First-principles data

With ωB97M-V//ωB97X-D3(BJ), we obtain for the gas-phase dissociation Te(tBu)F⁻ → TeF + tBu⁻ (remark: not checked against measurements) a reaction energy for dissociation at 0 K of 3.24 eV.
With transition-state theory on r2SCAN+rVV10, we obtain for tetrakis(dimethylamido)zirconium adsorbed on a full inhibitor layer of aniline (bound by aniline → C6H6N* + ½ H2; 2.0 per nm²), less one molecule per cell, on clean W(110) (supercell area of 1.48 nm²) (remark: not checked against measurements; with estimated vibrations) an Arrhenius parameter Ea of molecular desorption at 250 °C of 2.75 eV, a log₁₀ of the Arrhenius prefactor for desorption of the intact molecule, in s⁻¹, at 250 °C of 24.1, a log10 of the molecular desorption rate constant in s⁻¹ at 150 °C of -8.7, a log10 of the molecular desorption rate constant in s⁻¹ at 250 °C of -2.4 and a log10 of the molecular desorption rate constant in s⁻¹ at 350 °C of 1.8.
With scalar-relativistic LDA, we obtain for a single gas-phase pair of neutral F and Ge atoms (energy: CM frame, scattering: classical, potential: repulsive part, state: lowest found) (remark: not checked against measurements) a cross section for momentum transfer at an energy of 100 eV of 2.49 Å², a cross section for momentum transfer at an energy of 300 eV of 1.50 Å², a cross section for momentum transfer at an energy of 1000 eV of 0.707 Å² and a cross section for momentum transfer at an energy of 3000 eV of 0.321 Å².
With transition-state theory on optB88-vdW//r2SCAN+rVV10, we obtain for the reaction Mo(cht)(CO)3 → Mo(cht)(CO)2* + CO (Mo(cht)(CO)3 = tricarbonyl(cycloheptatriene)molybdenum) at a full inhibitor layer of butylphosphonic acid (bound by BuPO3H2 + OH* → PC4H10O3* + H2O; 3.4 per nm²) on amorphous SiO₂ with 4.1 OH/nm² (cell footprint 1.45 nm², gas pressure set to 10 Pa) (remark: not checked against measurements; from a constrained structure, not a true saddle; one patch of a glass that a learned potential made; the final products' energy is unknown; the slab has a lower form; with estimated vibrations) a lg(r_net / s⁻¹) per site, competing pathways excluded, T = 150 °C of -37.2, a lg(r_net / s⁻¹) per site, competing pathways excluded, T = 250 °C of -30.4 and a lg(r_net / s⁻¹) per site, competing pathways excluded, T = 350 °C of -25.7.